Simulation summary

DD-r2SCANH predicts that CoI3 (R-3) has a calculated bandgap energy of 1.69 eV.
DFT-HSE06 gives ordered In0.5Al0.5P0.75As0.25 (P-4m2) a calculated bandgap energy of 1.97 eV.
DFT-HSE06 gives ordered NbNiSi0.25Ge0.75 (I4mm) (ε_[110] = +0.75%, uniaxial) a calculated bandgap energy of 0.00 eV.
RS-DDH gives Ba6SnS8 (Fm-3m) a calculated bandgap energy of 2.46 eV.